Relaxed structures from a DFT study of these cases:
- bulk wurtzite Al0.67Sc0.33N; ordered alloy with zigzag chains of the rarer cation, stress-free
- bulk rock-salt TiN; stress-free
- a shorted capacitor of wurtzite Al0.67Sc0.33N (0001) between Ti-ended TiN(111) electrodes; 8 cation planes thick, ordered alloy with zigzag chains of the rarer cation, rock-salt TiN strained to fit the film, abrupt single-domain model

They can include metastable forms, forms that only their symmetry keeps from distorting, and reference structures, such as a clean host or a free molecule. Many lattices were held, and may come from another functional. Learned potentials proposed many of the starting structures, and made any amorphous part.

A periodic stack of film and electrode (32 Al, 72 N, 16 Sc and 32 Ti atoms), relaxed in r2SCAN+rVV10 with its third lattice vector free:
152
Lattice="5.6364 0 0 0 9.8101 0 0.1057 -4.8772 30.1334" pbc="T T T"
Al 2.774 8.164 0.008
Sc 5.548 0.018 0.057
N 0.092 3.117 1.738
N 2.931 1.845 1.819
N 0.071 6.693 1.758
N 2.914 7.992 1.844
N 2.671 4.912 2.121
N 5.475 0.004 2.191
Sc 1.969 0.016 2.355
Sc 4.767 4.9 2.411
Al 4.682 1.724 2.492
Al 1.849 3.231 2.468
Al 1.839 6.589 2.472
Al 4.674 8.099 2.498
N 4.58 1.824 4.346
N 1.748 3.111 4.331
N 1.746 6.702 4.335
N 4.58 7.995 4.352
N 2.031 0.005 4.501
N 4.834 4.906 4.532
Sc 5.557 0.004 4.812
Sc 2.727 4.908 4.854
Al 2.807 1.686 4.97
Al 5.628 3.232 4.994
Al 5.626 6.582 4.994
Al 2.804 8.131 4.968
N 2.877 1.786 6.838
N 2.874 8.029 6.837
N 0.062 3.126 6.855
N 0.059 6.683 6.855
N 5.462 0.001 6.97
N 2.641 4.906 6.993
Sc 1.904 0.002 7.373
Sc 4.724 4.905 7.391
Al 4.658 8.142 7.449
Al 4.66 1.669 7.452
Al 1.843 3.231 7.464
Al 1.842 6.581 7.463
N 4.586 1.772 9.328
N 1.77 3.13 9.336
N 1.768 6.682 9.334
N 4.585 8.04 9.325
N 1.989 0.003 9.505
N 4.808 4.905 9.517
Sc 5.547 0 9.904
Sc 2.725 4.907 9.905
Al 5.62 6.589 9.947
Al 2.804 8.135 9.947
Al 2.805 1.678 9.952
Al 5.622 3.222 9.95
N 2.878 -1.774 11.818
N 2.88 1.78 11.825
N 0.062 3.124 11.822
N 0.058 6.688 11.817
N 5.47 0.001 12.04
N 2.649 4.908 12.038
Sc 1.929 0.002 12.401
Sc 4.747 4.906 12.39
Al 4.652 -1.689 12.453
Al 4.656 1.691 12.459
Al 1.836 3.217 12.457
Al 1.833 6.6 12.45
N 4.567 -1.797 14.318
N 4.574 1.799 14.327
N 1.753 3.117 14.326
N 1.748 6.71 14.315
N 2.009 0.008 14.542
N 4.827 4.905 14.527
Sc 5.53 -0.004 14.839
Sc 2.717 4.919 14.835
Al 2.803 -1.686 14.967
Al 2.807 1.698 14.967
Al 5.624 3.223 14.971
Al 5.62 6.593 14.966
N 2.874 -1.8 16.841
N 2.881 1.826 16.848
N 5.689 6.711 16.841
N 5.4 -0.004 16.926
N 0.061 3.105 16.856
N 2.586 4.931 16.92
Sc 1.879 0.006 17.383
Al 4.657 1.649 17.444
Al 1.844 3.28 17.443
Sc 4.688 4.915 17.417
Al 4.652 -1.661 17.468
Al 1.827 6.579 17.469
Ti 4.744 -0.024 19.935
Ti 0.47 2.507 19.945
Ti 3.271 2.443 19.951
Ti 1.911 4.937 19.978
Ti 0.462 -2.455 20.08
Ti 3.299 -2.411 20.065
Ti 1.902 -0.042 20.154
Ti 4.734 4.959 20.202
N 0.469 0.795 21.14
N 3.322 0.812 21.171
N 1.866 3.3 21.182
N 4.707 3.278 21.188
N 1.882 -1.636 21.313
N 4.702 -1.608 21.289
N 0.505 5.736 21.325
N 3.282 5.805 21.255
Ti 4.749 1.611 22.336
Ti 1.833 1.624 22.355
Ti 3.277 4.166 22.38
Ti 1.885 -3.243 22.559
Ti 4.705 -3.233 22.565
Ti 0.466 -0.802 22.55
Ti 3.302 -0.772 22.559
Ti 0.477 4.075 22.596
N 3.297 2.459 23.214
N 0.477 -2.425 23.868
N 3.293 -2.429 23.869
N 1.9 0.062 23.856
N 4.687 0.067 23.852
N 0.473 2.475 23.873
N 1.9 4.884 23.861
N 4.686 4.888 23.871
N 3.287 2.505 24.51
Ti 0.474 0.871 25.126
Ti 0.478 -4.059 25.175
Ti 1.883 -1.623 25.158
Ti 4.704 -1.618 25.162
Ti 3.285 5.721 25.168
Ti 3.299 0.787 25.34
Ti 4.741 3.341 25.38
Ti 1.839 3.353 25.388
N 1.907 -3.24 26.446
N 4.686 -3.237 26.4
N 0.469 -0.8 26.387
N 3.283 -0.819 26.46
N 1.866 1.644 26.499
N 4.742 1.65 26.514
N 3.278 4.123 26.568
N 0.473 4.21 26.567
Ti 0.463 -2.434 27.597
Ti 3.314 -2.356 27.667
Ti 1.823 -0.002 27.668
Ti 4.727 0.005 27.689
Ti 3.308 2.393 27.742
Ti 0.488 2.517 27.701
Ti 4.678 4.989 27.674
Ti 1.898 4.977 27.755
N 4.663 -3.205 29.266
N 1.86 -1.782 29.258
N 1.856 1.81 29.339
N 4.635 3.32 29.275
N 2.068 4.946 29.91
Al 5.627 -1.572 29.978
Al 5.611 1.599 30.008
Al 2.902 -3.211 30.108
Sc 2.863 0.027 30.103
